DFT results

rev-vdW-DF2//r2SCAN+rVV10 run on hydroxylated α-cristobalite SiO2(101) with 4.9 single silanols per nm², reaction O-SiMe2(NMe2)* + O3 → O-SiMe(NMe2)(CH2-OOOH)* (oxidant's insertion; following O-H* + SiMe2(NMe2)2 → O-SiMe2(NMe2)* + HNMe2; the grafted Si is bonded to one O of the surface), 1.63 nm² cell (remark: not checked against measurements; one determinant describes ozone poorly) finished: activation energy of the reverse step, largest rise from a minimum to a saddle = 2.09 eV
r2SCAN run on missing O atom near the interface of a SiO2 film on GaN(1-100), 0.7 Å into the amorphous SiO2 from interface 1, total charge 0, reaction: the O vacancy + H2 → 2 H on its cations (remark: one path at one site in one model; an end point may not be fully relaxed; more than one step, with one saddle converged; the path dips below its end; the end differs between HSE06 and r2SCAN; not checked against measurements) finished: reverse reaction barrier = 0.70 eV
r2SCAN run on O vacancy near the interface of SiO2 on both polar faces of 4H-SiC, 5.2 Å into the amorphous SiO2 from interface 1, the Si face, (0001), of 4H-SiC against SiO2, total charge 0, reaction: Si-Si + a free H atom → Si• + H-Si, or a bridge of H (remark: one path at one site in one model; more than one step, with one saddle converged; not checked against measurements) finished: reverse reaction barrier = 1.96 eV
HSE06-D3(BJ)//r2SCAN+rVV10 run on hydroxylated m-ZrO2(-111) (4.5 bridging OH nm⁻²), reaction O-Zr(NEt2)3* + H2O → O-Zr(NEt2)2(OH)* + HNEt2 (co-reactant's ligand exchange; following O-H* + Zr(NEt2)4 → O-Zr(NEt2)3* + HNEt2; the grafted Zr is bonded to two O of the surface), 1.33 nm² cell (remark: r2SCAN+rVV10 missed its lab check on barriers; other bonds change too; the barrier may be largely the molecule's release from another site) finished: reverse energy barrier from the product state before desorption = 0.94 eV
RPBE run on an O vacancy near the interface of amorphous Hf0.5Zr0.5O2 on amorphous SiO2, 5.4 Å into the amorphous SiO2 from interface 1, total charge 0, reaction: Si-Si + H2 → Si-H + H-Si (remark: one path at one site in one model; the products have a lower arrangement; not checked against measurements) finished: reverse reaction barrier = 1.94 eV, ΔE_rxn = 1.59 eV
r2SCAN run on O vacancy near the SiO2/Si0.75Ge0.25(110) interface, with Si0.75Ge0.25 strained to Si, 0.1 Å into the Si0.75Ge0.25 from interface 1, total charge +1, reaction: Si-H-Si → Si-Si + H on a nearby anion (remark: one path at one site in one model; the products have a lower arrangement; not checked against measurements) finished: reverse reaction barrier = 1.48 eV, ΔE_rxn = 0.39 eV
HISS run on near-interface Si dangling bond backed by three C, Al2O3 on 4H-SiC(0001), 0.8 Å into the 4H-SiC from interface 1, the Si face, (0001), of 4H-SiC against Al2O3, total charge 0, reaction: Si• + HCl → Si-Cl + H (remark: one path at one site in one model; a doubtful saddle; no saddle lies above both ends; the path dips below its end; not checked against measurements) finished: reverse reaction barrier = 0.78 eV
rev-vdW-DF2//r2SCAN+rVV10 run on Ta(110) + 0.8 Br nm⁻² (terrace), etch step *Ta + *Br → TaBr(g) (the Ta is an adatom, and takes Br from the terrace), 1.23 nm² cell (remark: not checked against measurements; a higher saddle may lie on the way; its electronic state is in doubt; the product is barely a minimum) finished: transition-state energy relative to the adsorbed products = 0.01 eV
r2SCAN+rVV10 run on an O vacancy near the interface of amorphous HfO2 on amorphous SiO2 (model 2), 0.3 Å into the amorphous HfO2 from interface 1, total charge 0, reaction: the O vacancy + H2 → 2 H on its cations (remark: one path at one site in one model; the H2 is bound to the site; may include a change elsewhere in the stack; a doubtful saddle; no saddle lies above both ends; not checked against measurements) finished: reverse reaction barrier = 1.30 eV
rev-vdW-DF2//r2SCAN+rVV10 run on clean (111)A surface of GaAs with 2×2 reconstruction, reaction GaCl3(g) → GaCl2* + Cl* (dissociative adsorption; GaCl2 goes to the As atom and Cl to the Ga atom) at two bonded surface atoms (bare Ga and bare As), 1.66 nm² cell (remark: r2SCAN+rVV10 missed its lab check on barriers; other bonds change too) finished: activation energy of the reverse reaction = 0.58 eV
RPBE//r2SCAN+rVV10 run on fivefold site of ScF3(100), ligand transfer F* + HI → I* + HF, which hands I to a top Sc atom (originally bonded to 5 F), 1.62 nm² cell (remark: r2SCAN+rVV10 missed its lab check on barriers; a barrierless path may exist; a higher saddle may lie on the way; the saddle covers only a later part of the step; the saddle covers only part of the step; the saddle may be that of another motion) finished: transition-state energy relative to the adsorbed products = -0.01 eV
r2SCAN run on a Ga dangling bond (backed by three As) near the interface of Al2O3 on In0.5Ga0.5As(110), 1.2 Å into the In0.5Ga0.5As from interface 1, the upper (110) face of In0.5Ga0.5As against Al2O3, total charge +1, reaction: Ga-H → bare Ga + H in a nearby bond (remark: one path at one site in one model; the bonds that change differ from those named; not checked against measurements) finished: reverse reaction barrier = 0.21 eV
rev-vdW-DF2//r2SCAN+rVV10 run on amorphous Si2N2O with 1.7 × 10¹⁴ NH2/cm², 3.4 × 10¹⁴ OH/cm² and 3.4 × 10¹⁴ NH/cm², etch step (*O)SiF3 + HCl(g) → *OH + SiClF3(g) (HCl breaking the last Si-O back bond; once the site has reacted with 2 HF; the site also has a dative bond to *NH2), at the Si that starts bonded to F at 1.64, F at 1.64, F at 1.67, N at 1.75 and O at 1.77 Å, whose 1.77 Å bond breaks, 1.18 nm² cell (remark: r2SCAN+rVV10 missed its lab check on barriers; a higher saddle may lie on the way; its edge-sharing tetrahedra may be unusually reactive; one patch of a glass that a learned potential made; one site of one small amorphous model; the by-product is still bonded; the reference surface relaxed to a lower form; the surface is metastable, as it has a lower form) finished: backward activation energy Ea,b (adsorbed products as reference) = 1.77 eV
HISS run on Si dangling-bond defect of the Si_2O≡Si type near the interface of HfO2 on Si(001), 0.4 Å into the Si from interface 1, the upper (001) face of Si against HfO2, total charge 0, reaction: Si-H + NH3 → Si-NH2 + H2 (remark: one path at one site in one model; the products have a lower arrangement; not checked against measurements) finished: reverse reaction barrier = 1.67 eV, ΔE_rxn = -0.02 eV
RPBE//r2SCAN+rVV10 run on bare α-Al2O3(1-102), etch step *Al + *OH + HCl(g) → *Al-Cl + H2O(g) (HCl turning OH into H2O; once the site has reacted with 1 HCl), 1.22 nm² cell (remark: not checked against measurements; a higher saddle may lie on the way; the saddle covers only a later part of the step; the saddle covers only part of the step) finished: backward activation energy Ea,b (adsorbed products as reference) = 0.62 eV
RPBE//r2SCAN+rVV10 run on bare Ir(111) facet, reaction O2 → O* + O* (dissociative adsorption), 1.02 nm² cell (remark: r2SCAN+rVV10 missed its lab check on barriers; its electronic state is in doubt) finished: activation energy of the reverse reaction = 1.24 eV
HSE06 run on near-interface Si dangling bond backed by three O, SiO2 on Si(110), 4.3 Å into the amorphous SiO2 from interface 2, total charge 0, reaction: Si-H + HF → Si-F + H2 (remark: one path at one site in one model; not checked against measurements) finished: reverse reaction barrier = 2.60 eV
HSE06-D3(BJ)//r2SCAN+rVV10 run on β-Si3N4(0001) surface with 6.0 OH groups and 6.0 NH groups per nm², etch step (*N)2(*NH)Si(OH) + HF(g) + NH3(g) → (*N)(*NH)SiF(OH) + *NH + NH3(g) (HF breaking the Si-N back bond (to *N), with NH3 as the proton's relay), 1.50 nm² cell (remark: r2SCAN+rVV10 missed its lab check on barriers; a higher saddle may lie on the way; the saddle covers only a later part of the step; the saddle covers only part of the step; the surface is metastable, as it has a lower form) finished: backward activation energy Ea,b (adsorbed products as reference) = 0.43 eV
r2SCAN+rVV10 run on (2×2) oxygen-covered Ru(0001) surface at 1/4 monolayer coverage in hcp sites, reaction Ti(NMe2)4 → Ti(NMe2)3* + NMe2* (dissociative adsorption), 1.01 nm² cell (remark: this method missed its lab check on barriers; a higher saddle may lie on the way; crowded by its periodic images; other bonds change too; the saddle covers only a later part of the step; the saddle covers only part of the step) finished: activation energy of the reverse reaction = 0.16 eV
rev-vdW-DF2//r2SCAN+rVV10 run on GaF3(01-12) at its fivefold site, ligand transfer F* + HBr → Br* + HF, which hands Br to a top Ga atom (originally bonded to 5 F), 2.01 nm² cell (remark: r2SCAN+rVV10 missed its lab check on barriers; a higher saddle may lie on the way; a lower path may exist; the saddle covers only a later part of the step; the saddle covers only part of the step) finished: transition-state energy relative to the adsorbed products = 1.16 eV
r2SCAN+rVV10 run on bare Si(100), with buckled dimers (p(2×2)), reaction SiH(NMe2)3 → SiH(NMe2)2* + NMe2* (dissociative adsorption), 1.18 nm² cell (remark: this method missed its lab check on barriers; other bonds change too) finished: activation barrier for the reverse reaction = 1.29 eV
HISS run on V_O close to the interface of SiO2 with unstrained Si0.25Ge0.75(001), 0.1 Å into the Si0.25Ge0.75 from interface 1, total charge +1, reaction: Si-H-Si → Si-Si + H on a nearby anion (remark: one path at one site in one model; the products have a lower arrangement; not checked against measurements) finished: reverse reaction barrier = 1.44 eV, ΔE_rxn = 0.71 eV
RPBE//r2SCAN+rVV10 run on otherwise H-terminated 3C-SiC(001)-(2×1) surface, reaction NH2* → NH* + H* (decomposition of an adsorbed fragment; the group's H moves to a surface Si atom that is bonded to its site) at the two atoms of one dimer (Si-NH2 and bare Si), 1.52 nm² cell (remark: r2SCAN+rVV10 missed its lab check on barriers; other bonds change too; the reference surface relaxed to a lower form) finished: activation energy of the reverse reaction = 0.49 eV
RPBE run on Ge dangling-bond defect of the Ge_2O≡Ge type near the interface of GeO2 on Ge(001), 0.9 Å into the Ge from interface 1, total charge 0, reaction: Ge• + HF → Ge-F + H (remark: one path at one site in one model; a route with other bond changes is lower; an end point may not be fully relaxed; the climb out of an intermediate well exceeds this barrier; more than one step, with one saddle converged; the path dips below its end; not checked against measurements) finished: reverse reaction barrier = 0.02 eV
rev-vdW-DF2//r2SCAN+rVV10 run on fluorinated wurtzite ZnO(10-10) with 11.9 F/nm², ligand transfer F* + B(OCH3)3 → OCH3* + BF(OCH3)2, which hands OCH3 to a top Zn atom (originally bonded to 4 F and 1 O), 1.34 nm² cell (remark: r2SCAN+rVV10 missed its lab check on barriers; a higher saddle may lie on the way; a lower path may exist; the saddle covers only part of the step; the surface is metastable, as it has a lower form) finished: transition-state energy relative to the adsorbed products = 0.03 eV
RPBE//r2SCAN+rVV10 run on amorphous InGaZnO4 with a surface OH concentration of 6.9 per nm², reaction O-H* + O-Hf(NMe2)3* → (O)2Hf(NMe2)2* + HNMe2 (later ligand exchange; following O-H* + Hf(NMe2)4 → O-Hf(NMe2)3* + HNMe2; the grafted Hf is bonded to one O and one OH of the surface), 1.16 nm² cell (remark: r2SCAN+rVV10 missed its lab check on barriers; a lower path may exist; may be largely strain; one patch of a glass that a learned potential made; other bonds change too) finished: activation energy of the reverse step, largest rise from a minimum to a saddle = 0.97 eV
rev-vdW-DF2//r2SCAN+rVV10 run on bare GaN(10-10), etch step *GaCl + Cl2(g) → *GaCl-Cl + Cl (on 1 N), where Cl is shared with Ga (Cl2 splitting its Cl-Cl bond; once the site has reacted with 1 Cl2), 0.99 nm² cell (remark: not checked against measurements; a barrierless path may exist; a higher saddle may lie on the way; a lower path may exist; other bonds change too; the product is barely a minimum; the product isn't quite the equation's; the saddle covers only a later part of the step; the saddle covers only part of the step) finished: activation energy of the reverse reaction = 0.01 eV
ωB97M-V//r2SCAN+rVV10 run on amorphous HfO2 with a surface OH concentration of 6.7 per nm², reaction O-H* + Ta(NtBu)(NEt2)3 → O-Ta(NtBu)(NEt2)2* + HNEt2 (first ligand exchange), 1.19 nm² cell (remark: r2SCAN+rVV10 missed its lab check on barriers; a barrierless path may exist; crowded by its periodic images; one patch of a glass that a learned potential made; other bonds change too) finished: energy barrier of the reverse surface reaction, from adsorbed products = 0.96 eV
RPBE//r2SCAN+rVV10 run on clean Si(001)-2x1, reaction BH3(g) → BH2* + H* (dissociative adsorption; BH2 goes to the Ge atom and H to the Si atom) at neighbouring atoms of two dimers in one row (bare Si and bare Ge), 2.36 nm² cell (remark: r2SCAN+rVV10 missed its lab check on barriers; a higher saddle may lie on the way; the saddle covers only a later part of the step; the saddle covers only part of the step) finished: activation energy of the reverse reaction = 0.33 eV
HISS run on Si dangling-bond defect of the Si_2O≡Si type near the interface of Al2O3 on Si(001), 0.6 Å into the Si from interface 2, the lower (001) face of Si against Al2O3, total charge 0, reaction: Si-F + H2O → Si-OH + HF (remark: one path at one site in one model; an end point may not be fully relaxed; the path dips below its end; not checked against measurements) finished: reverse reaction barrier = 0.65 eV, ΔE_rxn = 1.41 eV
HSE06-D3(BJ)//r2SCAN+rVV10 run on Ge(001)-(2×1) with no spectator adsorbates around the reaction site, reaction CH3* → CH2* + H* (decomposition of an adsorbed fragment; the group's H moves to a surface Ge atom that is three or more bonds from its site) at the two atoms of one dimer (Ge-CH3 and Ge-H), 2.56 nm² cell (remark: r2SCAN+rVV10 missed its lab check on barriers; a lower path may exist; may be too high, as neighbouring dimers tilt alike at a saddle; other bonds change too) finished: activation energy of the reverse reaction = 2.15 eV
RPBE//r2SCAN+rVV10 run on amorphous Ta2O5 surface with a coverage of 4.7 OH/nm², etch step *Ta + *OH + HF(g) → *Ta-F + H2O(g) (HF turning OH into H2O), at a site with one Ta that starts bonded to O at 1.90, O at 1.90, O at 1.90, O at 2.04, O at 2.09 and O at 2.10 Å, 1.27 nm² cell (remark: not checked against measurements; a higher saddle may lie on the way; one patch of a glass that a learned potential made; the saddle covers only a later part of the step; the saddle covers only part of the step; the surface is metastable, as it has a lower form) finished: backward activation energy Ea,b (adsorbed products as reference) = 0.24 eV